Computed values

1. HfTi6SiC4 in P-6m2, neutral Ti vacancy (site 3 of 3), 48-atom cell: r2SCAN meta-GGA mean outward shift of the defect site's first shell of neighbours 0.096 Å, largest shift of a host atom 0.115 Å